DFT-HSE06 predicts that indium aluminum gallium sulfide (In₂AlGaS₄) (space group P1, no. 1) (remark: doubtful: it includes the strain energy of another functional's geometry) has a relative energy vs. the C2 ordering with 100% heteroatomic pairs of -0.517 meV per atom.
HSEsol predicts that cesium rubidium indium bromide (CsRbIn₂Br₄) (space group P1, no. 1) (remark: doubtful: it includes the strain energy of another functional's geometry) has a relative energy vs. the C2 ordering with 100% heteroatomic pairs of -3.078 meV per atom.